Simulation summary

Cu [Fm-3m], solute Bi on the (111) surface, unreconstructed, with the B step (close-packed, with a triangular microfacet), on the vicinal (332) surface with terraces 11.7 Å wide, one Bi per 7.6 Å of step, with Bi attached to the step as an adatom by PBEsol (remark: converged only to about 0.04 eV) → work function change relative to the clean surface -0.11 eV
Al [Fm-3m], atomic oxygen adsorbed on the (111) surface, O adsorbed in a threefold fcc hollow at the close-packed B step (triangular microfacet), coordinated to 2 edge and 1 terrace Al, one adsorbate every 8.5 Å along the step, unreconstructed stepped (332) with 13.1 Å wide terraces by PBEsol (remark: converged only to about 0.04 eV) → work function change relative to the clean surface -0.04 eV
Rh [Fm-3m], Mo impurity on the (111) surface, Mo substituting for a mid-terrace surface Rh atom on unreconstructed vicinal (332), close-packed B-type steps (triangular microfacet), terrace width 12.3 Å, one Mo per 8.0 Å of step by PBEsol (remark: converged only to about 0.04 eV) → work function change relative to the clean surface 0.08 eV